Compound	Space group	System	Functional	Work function [eV]
NdPdSn	Pnma	(001) surface, ending in PdSn over Nd	r2SCAN	4.28
Sr3Ga4	Immm	(013) surface, ending in Sr over Ga	r2SCAN	2.57
(111) MgCu2-type Al2Tb surface	-	terminated by a half-occupied layer of Tb, with 3 Al beneath	r2SCAN	2.68
BaSrGa2Si2	P-3m1	(0001) surface, ending in half a plane of Ba over Ga	r2SCAN	2.12
(11-21) InPdLa surface	P-62m, No. 189	terminated by 2 Pd, with 2 La beneath	r2SCAN	3.21
(100) Rh2Sr surface	Fd-3m, No. 227	Sr-terminated, with 2 Rh beneath	r2SCAN	2.46
Cr3GaN	P-4m2	(100) surface, ending in Cr2N over CrGa	r2SCAN	3.92
(001) Mo2VO6 surface	P42/mnm, No. 136	VO2-terminated, with Mo beneath	r2SCAN	3.91